Relaxed structures from a DFT study of the reaction O-H* + SnBr4 → O-SnBr3* + HBr (first ligand exchange) on α-cristobalite SiO2(101) with 4.9 single silanols per nm²

They can include metastable forms, forms that only their symmetry keeps from distorting, and reference structures, such as a clean host or a free molecule. Many lattices were held, and may come from another functional. Learned potentials proposed many of the starting structures, and made any amorphous part.

A slab (4 Br, 16 H, 64 O, 32 Si and 1 Sn atoms), relaxed in r2SCAN+rVV10 with the first 40 atoms held:
117
Lattice="12.8567 0 0 -2.0524 12.6918 0 0 0 27.5" pbc="T T F"
H 7.08 2.814 6
H 3.353 5.987 6
H -0.375 9.16 6
H 8.755 12.333 6
H 1.73 0.184 6.474
H 10.859 3.357 6.474
H 7.132 6.53 6.474
H 3.405 9.703 6.474
O 5.86 1.102 7.332
O 2.133 4.275 7.332
O 11.262 7.448 7.332
O 7.535 10.621 7.332
Si 6.589 2.542 7.355
Si 2.862 5.715 7.355
Si -0.866 8.888 7.355
Si 8.264 12.061 7.355
Si 2.254 0.294 7.843
O 9.266 0.518 7.774
Si 11.383 3.467 7.843
O 5.539 3.691 7.774
Si 7.656 6.64 7.843
O 1.812 6.864 7.774
Si 3.929 9.813 7.843
O 10.942 10.037 7.774
O 0 2.816 7.898
O 9.129 5.989 7.898
O 5.402 9.162 7.898
O 1.675 12.335 7.898
Si 5.232 0.017 8.345
O 2.383 1.84 8.29
Si 1.505 3.19 8.345
O 11.512 5.013 8.29
Si 10.634 6.363 8.345
O 7.785 8.186 8.29
Si 6.907 9.536 8.345
O 4.058 11.358 8.29
O 7.806 2.577 8.414
O 4.078 5.75 8.414
O 0.351 8.923 8.414
O 9.48 12.096 8.414
Si 9.107 1.719 8.854
O 10.409 2.675 8.867
Si 5.38 4.895 8.856
O 6.682 5.849 8.866
Si 1.651 8.067 8.854
O 2.956 9.021 8.868
Si 10.776 11.237 8.852
O -0.774 12.19 8.868
O 5.232 0.634 9.838
O 1.529 3.826 9.827
O 10.662 7.006 9.823
O 6.954 10.187 9.816
O 10.539 10.655 10.339
O 8.923 1.145 10.355
O 5.194 4.348 10.368
O 1.453 7.506 10.358
O 0.104 2.138 11.249
O 9.227 5.319 11.231
O 5.486 8.493 11.18
Si 6.273 9.909 11.242
Si 4.576 0.399 11.294
Si 0.867 3.567 11.272
Si 9.996 6.745 11.263
O 1.7 11.697 11.291
O 3.603 1.636 11.647
O -0.162 4.767 11.607
O 8.964 7.939 11.603
O 5.235 11.106 11.564
Si 9.411 1.346 11.889
Si 5.675 4.555 11.904
Si 1.928 7.701 11.895
Si 11.044 10.833 11.867
O -0.348 10.183 12.035
O 10.883 0.739 12.131
O 7.146 3.943 12.144
O 3.411 7.105 12.115
O 9.509 2.907 12.284
O 5.786 6.119 12.309
O 2.036 9.261 12.313
O -1.662 12.393 12.259
O 5.766 0.385 12.393
Si 12.436 1.092 12.383
O 2.028 3.608 12.397
Si 8.698 4.298 12.384
O 11.158 6.77 12.389
Si 4.952 7.498 12.353
O 7.413 9.926 12.385
Si 1.166 10.623 12.388
Si -0.385 5.898 12.749
Si 5.048 12.234 12.707
O 8.362 0.535 12.823
Si 3.358 2.771 12.78
O 0.893 6.887 12.836
Si 8.731 9.06 12.753
O 10.001 10.059 12.836
O 4.628 3.77 12.854
O -0.192 1.764 13.848
O 8.931 5.002 13.836
O 5.151 8.283 13.776
O 1.301 11.329 13.84
H 4.871 10.433 14.039
O 4.838 11.405 14.123
H 0.702 1.688 14.211
O 2.999 2.11 14.219
H 9.833 4.947 14.186
O -0.748 5.192 14.171
H 6.034 8.225 14.173
O 8.378 8.338 14.167
H 8.725 7.449 14.315
H -0.325 4.352 14.38
H 3.629 1.494 14.613
H 1.744 10.867 14.564
Br 6.225 1.457 15.629
Br 7.229 11.215 16.185
Br 3.186 10.152 16.507
Sn 4.907 11.959 16.544
Br 4.925 12.482 18.972

A slab (4 Br, 16 H, 64 O, 32 Si and 1 Sn atoms), relaxed in r2SCAN+rVV10 with the first 40 atoms held:
117
Lattice="12.8567 0 0 -2.0524 12.6918 0 0 0 27.5" pbc="T T F"
H 7.08 2.814 6
H 3.353 5.987 6
H -0.375 9.16 6
H 8.755 12.333 6
H 1.73 0.184 6.474
H 10.859 3.357 6.474
H 7.132 6.53 6.474
H 3.405 9.703 6.474
O 5.86 1.102 7.332
O 2.133 4.275 7.332
O 11.262 7.448 7.332
O 7.535 10.621 7.332
Si 6.589 2.542 7.355
Si 2.862 5.715 7.355
Si -0.866 8.888 7.355
Si 8.264 12.061 7.355
Si 2.254 0.295 7.843
O 9.267 0.518 7.773
Si 11.383 3.467 7.843
O 5.539 3.691 7.773
Si 7.656 6.64 7.843
O 1.812 6.864 7.773
Si 3.929 9.813 7.843
O 10.941 10.037 7.773
O 0 2.816 7.898
O 9.129 5.989 7.898
O 5.402 9.162 7.898
O 1.675 12.335 7.898
Si 5.232 0.017 8.345
O 2.383 1.84 8.29
Si 1.505 3.19 8.345
O 11.512 5.013 8.29
Si 10.634 6.363 8.345
O 7.785 8.186 8.29
Si 6.907 9.536 8.345
O 4.058 11.358 8.29
O 7.806 2.577 8.414
O 4.078 5.75 8.414
O 0.351 8.923 8.414
O 9.481 12.096 8.414
Si 9.107 1.719 8.854
O 10.409 2.675 8.866
Si 5.379 4.895 8.856
O 6.683 5.848 8.865
Si 1.65 8.067 8.854
O 2.955 9.021 8.867
Si 10.776 11.237 8.852
O -0.774 12.189 8.867
O 5.233 0.633 9.839
O 1.529 3.825 9.827
O 10.663 7.004 9.823
O 6.955 10.186 9.816
O 10.539 10.653 10.338
O 8.921 1.148 10.356
O 5.191 4.349 10.367
O 1.452 7.507 10.357
O 0.106 2.135 11.249
O 9.232 5.311 11.232
O 5.488 8.488 11.178
Si 6.273 9.905 11.241
Si 4.578 0.394 11.294
Si 0.868 3.565 11.272
Si 9.997 6.74 11.264
O 1.7 11.693 11.286
O 3.604 1.63 11.649
O -0.162 4.764 11.609
O 8.961 7.931 11.601
O 5.233 11.099 11.564
Si 9.409 1.343 11.891
Si 5.673 4.554 11.903
Si 1.927 7.701 11.895
Si 11.043 10.829 11.867
O -0.348 10.18 12.034
O 10.882 0.738 12.128
O 7.144 3.941 12.139
O 3.41 7.104 12.112
O 9.503 2.901 12.298
O 5.785 6.117 12.311
O 2.035 9.259 12.316
O -1.665 12.39 12.259
O 5.766 0.377 12.396
Si 12.435 1.09 12.381
O 2.029 3.604 12.397
Si 8.695 4.296 12.385
O 11.158 6.769 12.389
Si 4.951 7.496 12.351
O 7.413 9.92 12.384
Si 1.165 10.623 12.386
Si 5.048 12.225 12.709
O 8.363 0.526 12.823
Si 3.359 2.767 12.781
Si -0.385 5.896 12.75
O 0.894 6.884 12.835
Si 8.731 9.053 12.752
O 10.001 10.052 12.833
O 4.628 3.767 12.853
O -0.192 1.761 13.847
O 8.921 5.006 13.836
O 5.149 8.284 13.773
O 1.302 11.336 13.834
H 4.867 10.421 14.033
O 4.841 11.392 14.123
H 0.702 1.686 14.21
O 3.002 2.106 14.22
H 9.819 4.945 14.194
O -0.748 5.193 14.173
H 6.032 8.229 14.171
O 8.379 8.327 14.165
H 8.713 7.432 14.302
H -0.324 4.353 14.383
H 3.624 1.476 14.604
H 1.733 10.871 14.563
Br 6.269 1.433 15.651
Br 7.218 11.129 16.196
Br 3.164 10.136 16.492
Sn 4.91 11.918 16.553
Br 4.929 12.416 18.987

A slab (3 Br, 15 H, 64 O, 32 Si and 1 Sn atoms), relaxed in r2SCAN+rVV10 with the first 40 atoms held:
115
Lattice="12.8567 0 0 -2.0524 12.6918 0 0 0 27.5" pbc="T T F"
H 7.08 2.814 6
H 3.353 5.987 6
H -0.375 9.16 6
H 8.755 12.333 6
H 1.73 0.184 6.474
H 10.859 3.357 6.474
H 7.132 6.53 6.474
H 3.405 9.703 6.474
O 5.86 1.102 7.332
O 2.133 4.275 7.332
O 11.262 7.448 7.332
O 7.535 10.621 7.332
Si 6.589 2.542 7.355
Si 2.862 5.715 7.355
Si -0.866 8.888 7.355
Si 8.264 12.061 7.355
Si 2.254 0.295 7.843
O 9.267 0.518 7.773
Si 11.383 3.467 7.843
O 5.539 3.691 7.773
Si 7.656 6.64 7.843
O 1.812 6.864 7.773
Si 3.929 9.813 7.843
O 10.941 10.037 7.773
O 0 2.816 7.898
O 9.129 5.989 7.898
O 5.402 9.162 7.898
O 1.675 12.335 7.898
Si 5.232 0.017 8.345
O 2.383 1.84 8.29
Si 1.505 3.19 8.345
O 11.512 5.013 8.29
Si 10.634 6.363 8.345
O 7.785 8.186 8.29
Si 6.907 9.536 8.345
O 4.058 11.358 8.29
O 7.806 2.577 8.414
O 4.078 5.75 8.414
O 0.351 8.923 8.414
O 9.481 12.096 8.414
Si 10.775 11.238 8.848
Si 9.107 1.719 8.855
O 10.409 2.676 8.864
Si 5.379 4.893 8.852
O 6.681 5.848 8.866
Si 1.651 8.065 8.855
O 2.954 9.022 8.867
O -0.773 12.187 8.868
O 5.246 0.643 9.837
O 1.527 3.828 9.824
O 10.671 7.008 9.821
O 6.931 10.179 9.822
O 10.522 10.661 10.334
O 8.93 1.149 10.356
O 5.189 4.318 10.352
O 1.467 7.491 10.357
O 0.111 2.127 11.242
O 9.225 5.314 11.209
O 5.463 8.509 11.216
Si 4.603 0.399 11.298
Si 0.865 3.561 11.266
Si 9.995 6.739 11.255
Si 6.257 9.923 11.261
O 1.739 11.685 11.256
O -0.169 4.755 11.606
O 8.958 7.929 11.591
O 5.244 11.127 11.609
O 3.597 1.614 11.655
Si 9.406 1.351 11.894
Si 5.677 4.535 11.882
Si 1.928 7.69 11.898
Si 11.034 10.83 11.857
O -0.353 10.178 11.992
O 10.881 0.742 12.141
O 7.149 3.925 12.124
O 3.407 7.099 12.154
O 9.525 2.916 12.282
O 5.791 6.102 12.255
O 2.019 9.254 12.299
Si 1.162 10.623 12.333
O -1.67 12.385 12.271
O 5.766 0.397 12.42
Si 12.435 1.091 12.381
O 2.03 3.604 12.386
Si 8.697 4.297 12.365
O 11.149 6.759 12.389
Si 4.958 7.479 12.368
O 7.418 9.919 12.388
Si -0.392 5.886 12.747
Si 8.732 9.048 12.742
O 8.351 0.571 12.834
Si 3.358 2.765 12.772
O 4.633 3.758 12.843
O 0.882 6.881 12.834
O 10.006 10.042 12.828
Si 5.047 12.237 12.78
O -0.178 1.776 13.842
O 8.917 5.02 13.813
O 5.202 8.177 13.822
O 1.284 11.343 13.778
H 6.118 8.171 14.141
H 0.733 1.746 14.171
O 2.977 2.132 14.22
H 9.819 4.966 14.165
O -0.746 5.173 14.169
O 8.394 8.314 14.158
H 4.901 10.558 14.25
O 4.847 11.521 14.219
H -0.373 4.298 14.331
H 8.703 7.404 14.263
H 3.588 1.537 14.669
Sn 1.178 10.743 15.623
Br 2.637 8.823 15.972
Br -1.168 10.212 16.059
Br 3.97 0.024 16.878

A slab (3 Br, 15 H, 64 O, 32 Si and 1 Sn atoms), relaxed in r2SCAN+rVV10 with the first 40 atoms held:
115
Lattice="12.8567 0 0 -2.0524 12.6918 0 0 0 27.5" pbc="T T F"
H 7.08 2.814 6
H 3.353 5.987 6
H -0.375 9.16 6
H 8.755 12.333 6
H 1.73 0.184 6.474
H 10.859 3.357 6.474
H 7.132 6.53 6.474
H 3.405 9.703 6.474
O 5.86 1.102 7.332
O 2.133 4.275 7.332
O 11.262 7.448 7.332
O 7.535 10.621 7.332
Si 6.589 2.542 7.355
Si 2.862 5.715 7.355
Si -0.866 8.888 7.355
Si 8.264 12.061 7.355
Si 2.254 0.295 7.843
O 9.267 0.518 7.773
Si 11.383 3.467 7.843
O 5.539 3.691 7.773
Si 7.656 6.64 7.843
O 1.812 6.864 7.773
Si 3.929 9.813 7.843
O 10.941 10.037 7.773
O 0 2.816 7.898
O 9.129 5.989 7.898
O 5.402 9.162 7.898
O 1.675 12.335 7.898
Si 5.232 0.017 8.345
O 2.383 1.84 8.29
Si 1.505 3.19 8.345
O 11.512 5.013 8.29
Si 10.634 6.363 8.345
O 7.785 8.186 8.29
Si 6.907 9.536 8.345
O 4.058 11.358 8.29
O 7.806 2.577 8.414
O 4.078 5.75 8.414
O 0.351 8.923 8.414
O 9.481 12.096 8.414
Si 10.775 11.238 8.848
Si 9.107 1.719 8.855
O 10.409 2.677 8.865
Si 5.379 4.893 8.852
O 6.681 5.848 8.866
Si 1.651 8.065 8.855
O 2.953 9.022 8.867
O -0.772 12.188 8.869
O 5.247 0.639 9.838
O 1.526 3.831 9.823
O 10.671 7.009 9.82
O 6.931 10.18 9.823
O 10.525 10.66 10.334
O 8.931 1.149 10.356
O 5.19 4.317 10.352
O 1.464 7.491 10.356
O 0.116 2.125 11.24
O 9.228 5.313 11.207
O 5.464 8.508 11.212
Si 4.607 0.399 11.3
Si 0.868 3.56 11.267
Si 9.997 6.739 11.254
Si 6.258 9.922 11.261
O 1.743 11.684 11.267
O -0.169 4.751 11.612
O 8.958 7.927 11.591
O 5.244 11.124 11.613
O 3.602 1.615 11.653
Si 9.41 1.351 11.893
Si 5.68 4.534 11.881
Si 1.929 7.686 11.897
Si 11.037 10.83 11.857
O -0.35 10.178 11.996
O 10.885 0.742 12.136
O 7.153 3.924 12.121
O 3.408 7.094 12.146
O 9.528 2.916 12.281
O 5.794 6.101 12.254
O 2.021 9.249 12.301
Si 1.165 10.619 12.34
O -1.665 12.385 12.271
O 5.771 0.398 12.421
Si 12.439 1.091 12.381
O 2.036 3.606 12.384
Si 8.7 4.297 12.362
O 11.152 6.76 12.387
Si 4.958 7.476 12.363
O 7.417 9.914 12.391
Si -0.392 5.886 12.749
Si 8.734 9.047 12.742
O 8.356 0.571 12.833
Si 3.362 2.766 12.77
O 4.638 3.757 12.844
O 0.884 6.878 12.836
O 10.005 10.043 12.825
Si 5.051 12.238 12.782
O -0.176 1.775 13.841
O 8.92 5.021 13.81
O 5.199 8.174 13.819
O 1.292 11.327 13.791
H 6.114 8.169 14.138
H 0.734 1.739 14.173
O 2.978 2.129 14.217
H 9.821 4.968 14.162
O -0.752 5.177 14.171
O 8.406 8.312 14.16
O 4.857 11.528 14.224
H -0.378 4.304 14.339
H 8.699 7.395 14.252
H 4.884 10.564 14.256
H 3.586 1.534 14.668
Sn 1.165 10.697 15.626
Br 2.718 8.857 16.004
Br -1.158 10.017 15.984
Br 3.801 -0.001 16.929

A slab (3 Br, 15 H, 64 O, 32 Si and 1 Sn atoms), relaxed in r2SCAN+rVV10 with the first 40 atoms held:
115
Lattice="12.8567 0 0 -2.0524 12.6918 0 0 0 27.5" pbc="T T F"
H 7.08 2.814 6
H 3.353 5.987 6
H -0.375 9.16 6
H 8.755 12.333 6
H 1.73 0.184 6.474
H 10.859 3.357 6.474
H 7.132 6.53 6.474
H 3.405 9.703 6.474
O 5.86 1.102 7.332
O 2.133 4.275 7.332
O 11.262 7.448 7.332
O 7.535 10.621 7.332
Si 6.589 2.542 7.355
Si 2.862 5.715 7.355
Si -0.866 8.888 7.355
Si 8.264 12.061 7.355
Si 2.254 0.295 7.843
O 9.267 0.518 7.773
Si 11.383 3.467 7.843
O 5.539 3.691 7.773
Si 7.656 6.64 7.843
O 1.812 6.864 7.773
Si 3.929 9.813 7.843
O 10.941 10.037 7.773
O 0 2.816 7.898
O 9.129 5.989 7.898
O 5.402 9.162 7.898
O 1.675 12.335 7.898
Si 5.232 0.017 8.345
O 2.383 1.84 8.29
Si 1.505 3.19 8.345
O 11.512 5.013 8.29
Si 10.634 6.363 8.345
O 7.785 8.186 8.29
Si 6.907 9.536 8.345
O 4.058 11.358 8.29
O 7.806 2.577 8.414
O 4.078 5.75 8.414
O 0.351 8.923 8.414
O 9.481 12.096 8.414
Si 10.778 11.24 8.844
Si 9.108 1.719 8.851
O 10.408 2.677 8.864
Si 5.378 4.892 8.853
O 6.68 5.848 8.866
Si 1.648 8.065 8.851
O 2.954 9.019 8.868
O -0.771 12.19 8.867
O 5.259 0.639 9.84
O 1.544 3.842 9.817
O 10.646 7.007 9.826
O 6.934 10.156 9.835
O 8.943 1.131 10.348
O 5.183 4.311 10.348
O 1.429 7.487 10.344
O 10.55 10.661 10.331
O 0.141 2.127 11.213
Si 4.632 0.371 11.301
Si 0.892 3.561 11.259
O 9.232 5.334 11.261
Si 10.007 6.756 11.286
O 5.477 8.506 11.276
Si 6.294 9.906 11.292
O 1.801 11.64 11.254
O -0.147 4.742 11.614
O 5.285 11.123 11.632
O 3.61 1.565 11.676
O 8.989 7.951 11.658
Si 11.093 10.844 11.841
Si 9.46 1.351 11.868
Si 5.697 4.501 11.874
Si 1.945 7.643 11.869
O 3.419 7.014 12.029
O -0.303 10.166 11.974
O 10.93 0.727 12.108
O 7.168 3.872 12.074
O 9.571 2.915 12.238
O -1.59 12.402 12.236
O 5.811 6.063 12.27
O 2.07 9.202 12.3
Si 1.217 10.577 12.325
O 5.796 0.368 12.426
Si 12.482 1.088 12.353
O 2.062 3.585 12.374
Si 8.702 4.272 12.371
O 11.194 6.762 12.383
Si 4.948 7.42 12.363
O 7.454 9.913 12.415
O 8.418 0.575 12.834
Si 3.378 2.737 12.773
O 4.664 3.711 12.84
Si -0.368 5.873 12.756
O 0.92 6.853 12.84
Si 8.801 9.093 12.8
O 10.059 10.106 12.83
Si 5.103 12.257 12.774
O -0.148 1.771 13.817
O 1.353 11.285 13.777
O 8.83 4.907 13.858
O 5.179 7.99 13.868
H 0.762 1.755 14.149
H 4.793 8.842 14.101
O 2.981 2.118 14.226
H 9.722 5.067 14.195
O -0.714 5.163 14.178
O 4.909 11.548 14.23
H -0.401 4.26 14.308
O 8.697 8.477 14.292
H 7.998 7.835 14.454
H 3.579 1.508 14.671
H 5.657 11.594 14.831
Sn 1.18 10.669 15.612
Br 2.668 8.775 16.034
Br -1.153 10.061 15.974
Br 1.858 12.652 16.891

A slab (3 Br, 15 H, 64 O, 32 Si and 1 Sn atoms), relaxed in r2SCAN+rVV10 with the first 40 atoms held:
115
Lattice="12.8567 0 0 -2.0524 12.6918 0 0 0 27.5" pbc="T T F"
H 7.08 2.814 6
H 3.353 5.987 6
H -0.375 9.16 6
H 8.755 12.333 6
H 1.73 0.184 6.474
H 10.859 3.357 6.474
H 7.132 6.53 6.474
H 3.405 9.703 6.474
O 5.86 1.102 7.332
O 2.133 4.275 7.332
O 11.262 7.448 7.332
O 7.535 10.621 7.332
Si 6.589 2.542 7.355
Si 2.862 5.715 7.355
Si -0.866 8.888 7.355
Si 8.264 12.061 7.355
Si 2.254 0.294 7.843
O 9.266 0.518 7.774
Si 11.383 3.467 7.843
O 5.539 3.691 7.774
Si 7.656 6.64 7.843
O 1.812 6.864 7.774
Si 3.929 9.813 7.843
O 10.942 10.037 7.774
O 0 2.816 7.898
O 9.129 5.989 7.898
O 5.402 9.162 7.898
O 1.675 12.335 7.898
Si 5.232 0.017 8.345
O 2.383 1.84 8.29
Si 1.505 3.19 8.345
O 11.512 5.013 8.29
Si 10.634 6.363 8.345
O 7.785 8.186 8.29
Si 6.907 9.536 8.345
O 4.058 11.358 8.29
O 7.806 2.577 8.414
O 4.078 5.75 8.414
O 0.351 8.923 8.414
O 9.48 12.096 8.414
Si 10.775 11.238 8.848
Si 9.107 1.718 8.855
O 10.409 2.676 8.865
Si 5.379 4.893 8.852
O 6.681 5.849 8.866
Si 1.652 8.066 8.855
O 2.954 9.022 8.867
O -0.773 12.188 8.869
O 5.25 0.647 9.835
O 1.524 3.827 9.826
O 10.666 7.008 9.822
O 6.934 10.183 9.821
O 10.522 10.656 10.332
O 8.928 1.143 10.354
O 5.191 4.317 10.352
O 1.471 7.491 10.356
O 9.229 5.315 11.221
O 5.477 8.506 11.214
O 1.739 11.69 11.244
Si 4.604 0.403 11.294
O 0.103 2.135 11.251
Si 0.866 3.565 11.272
Si 9.996 6.742 11.26
Si 6.262 9.925 11.259
O -0.16 4.765 11.616
O 8.96 7.931 11.601
O 5.242 11.123 11.608
O 3.599 1.617 11.652
Si 9.407 1.343 11.891
Si 5.682 4.532 11.881
Si 1.939 7.697 11.895
Si 11.041 10.83 11.852
O -0.346 10.177 11.986
O 10.881 0.731 12.135
O 7.154 3.92 12.123
O 3.417 7.105 12.152
O 9.528 2.908 12.275
O 5.798 6.099 12.255
O 2.031 9.262 12.289
Si 1.168 10.627 12.324
O -1.661 12.386 12.256
O 5.765 0.396 12.419
Si 12.433 1.086 12.381
O 2.033 3.603 12.391
Si 8.702 4.289 12.369
O 11.155 6.768 12.39
Si 4.969 7.478 12.367
O 7.424 9.93 12.386
Si 8.736 9.058 12.745
O 8.351 0.564 12.832
Si 3.363 2.765 12.773
O 4.638 3.757 12.843
Si -0.384 5.902 12.751
O 0.892 6.894 12.835
O 10.015 10.045 12.828
Si 5.044 12.233 12.778
O 8.922 4.995 13.824
O 5.218 8.176 13.821
O 1.291 11.351 13.766
O -0.187 1.75 13.85
H 6.135 8.164 14.138
H 0.722 1.717 14.184
O 2.99 2.129 14.222
H 9.824 4.941 14.175
O -0.742 5.205 14.18
O 8.387 8.342 14.167
O 4.832 11.515 14.215
H 8.743 7.457 14.314
H 4.931 10.556 14.252
H -0.315 4.367 14.389
H 3.613 1.546 14.671
Sn 1.221 10.764 15.616
Br 2.625 8.8 15.95
Br -1.131 10.3 16.101
Br 4.081 0.031 16.851

A slab (3 Br, 15 H, 64 O, 32 Si and 1 Sn atoms), relaxed in r2SCAN+rVV10 with the first 40 atoms held:
115
Lattice="12.8567 0 0 -2.0524 12.6918 0 0 0 27.5" pbc="T T F"
H 7.08 2.814 6
H 3.353 5.987 6
H -0.375 9.16 6
H 8.755 12.333 6
H 1.73 0.184 6.474
H 10.859 3.357 6.474
H 7.132 6.53 6.474
H 3.405 9.703 6.474
O 5.86 1.102 7.332
O 2.133 4.275 7.332
O 11.262 7.448 7.332
O 7.535 10.621 7.332
Si 6.589 2.542 7.355
Si 2.862 5.715 7.355
Si -0.866 8.888 7.355
Si 8.264 12.061 7.355
Si 2.254 0.295 7.843
O 9.267 0.518 7.773
Si 11.383 3.467 7.843
O 5.539 3.691 7.773
Si 7.656 6.64 7.843
O 1.812 6.864 7.773
Si 3.929 9.813 7.843
O 10.941 10.037 7.773
O 0 2.816 7.898
O 9.129 5.989 7.898
O 5.402 9.162 7.898
O 1.675 12.335 7.898
Si 5.232 0.017 8.345
O 2.383 1.84 8.29
Si 1.505 3.19 8.345
O 11.512 5.013 8.29
Si 10.634 6.363 8.345
O 7.785 8.186 8.29
Si 6.907 9.536 8.345
O 4.058 11.358 8.29
O 7.806 2.577 8.414
O 4.078 5.75 8.414
O 0.351 8.923 8.414
O 9.481 12.096 8.414
Si 9.109 1.722 8.847
Si 10.777 11.238 8.85
O 10.409 2.678 8.865
Si 5.378 4.89 8.855
O 6.68 5.847 8.865
Si 1.65 8.066 8.857
O 2.955 9.02 8.867
O -0.772 12.189 8.868
O 5.264 0.644 9.829
O 1.543 3.833 9.823
O 10.666 7.006 9.823
O 6.9 10.163 9.835
O 8.939 1.148 10.345
O 5.19 4.297 10.348
O 10.54 10.665 10.341
O 1.446 7.513 10.363
O 0.138 2.125 11.226
O 9.196 5.339 11.218
Si 4.612 0.385 11.278
Si 0.889 3.56 11.267
Si 9.993 6.749 11.261
O 5.502 8.498 11.313
Si 6.274 9.919 11.303
O 1.781 11.655 11.255
O 3.578 1.58 11.61
O -0.154 4.744 11.61
O 8.981 7.955 11.608
O 5.255 11.122 11.671
Si 9.443 1.375 11.867
Si 5.674 4.496 11.883
Si 1.931 7.677 11.902
Si 11.069 10.839 11.86
O -0.315 10.196 11.996
O 10.908 0.751 12.116
O 7.153 3.89 12.117
O 3.404 7.057 12.099
O 9.561 2.94 12.247
O 5.782 6.059 12.26
O 2.036 9.231 12.35
O -1.638 12.397 12.267
O 5.78 0.426 12.396
Si 12.459 1.097 12.368
O 2.049 3.588 12.395
Si 8.692 4.297 12.359
O 11.154 6.743 12.388
Si 4.942 7.432 12.41
O 7.466 9.96 12.395
Si 1.202 10.612 12.353
Si -0.387 5.874 12.749
O 8.389 0.608 12.815
Si 3.36 2.708 12.755
O 4.639 3.694 12.838
O 0.886 6.867 12.839
Si 8.766 9.074 12.762
O 10.051 10.057 12.845
Si 5.072 12.291 12.771
O -0.172 1.788 13.829
O 8.903 4.989 13.824
O 1.327 11.392 13.781
O 5.068 8.035 13.906
H 0.738 1.756 14.163
O 3.008 1.983 14.172
H 9.81 4.95 14.165
O -0.747 5.156 14.168
H 5.952 8.248 14.231
O 8.435 8.358 14.184
O 4.9 11.648 14.247
H 3.348 1.088 14.302
H -0.384 4.275 14.322
H 8.705 7.438 14.29
H 1.597 10.903 14.564
Br 7.037 2.301 15.626
Sn 4.869 12.572 15.959
Br 2.709 11.959 16.97
Br 6.719 11.703 17.288
